amorphous GeSe, reaction Ge-Ge + H2S → Ge-SH + H-Ge of one molecule with one Ge-Ge bond, at one 2.6 Å bond picked as typical, with the attacked Ge bonded to 3 Se and 1 Ge, and the leaving Ge to 2 Se and 1 Ge at angles of 94° and 103° to the bond by transition-state theory on r2SCAN+rVV10 (remark: not checked against measurements; a learned potential made the glass; other bonds change too; may be several orders of magnitude too high; the attacked bond doesn't fully break; no tunnelling or back reaction) => log10 of the rate in s⁻¹, normalized per bond, at the equilibrium gas loading for 1 bar and 25 °C -27.0
amorphous-phase Nb$_{2}$O$_{5}$, reaction Nb-O + CH3OH → Nb-OCH3 + H-O of one molecule with one Nb-O bond, for one representative 2.15 Å Nb–O bond, attacked Nb coordinated by 6 O, leaving O by 3 Nb, at 118° and 131° to the breaking bond by transition-state theory on r2SCAN+rVV10 (remark: not checked against measurements; a learned potential made the glass; other bonds change too; the search is unsure in glasses with a metal; the attacked bond doesn't fully break; no tunnelling or back reaction) => log10 of the rate in s⁻¹, normalized per bond, at the equilibrium gas loading for 1 bar and 400 °C -10.4, log10 of the rate in s⁻¹, normalized per bond, at the equilibrium gas loading for 1 bar and 900 °C -4.6
amorphous ZnSnO3, reaction Sn-O + NH3 → Sn-NH2 + H-O of one molecule with one Sn-O bond, at one 2.04 Å bond picked as typical, with the attacked Sn bonded to 6 O, and the leaving O to 2 Sn and 1 Zn at angles of 127° and 128° to the bond by transition-state theory on r2SCAN+rVV10 (remark: not checked against measurements; a learned potential made the glass; other bonds change too; may be several orders of magnitude too high; the search is unsure in glasses with a metal; rough, as the saddle's unstable mode wasn't resolved; includes a lasting rearrangement of the glass; a higher saddle may lie on the way; no tunnelling or back reaction) => log10 of the rate in s⁻¹, normalized per bond, at the equilibrium gas loading for 1 bar and 25 °C -36.2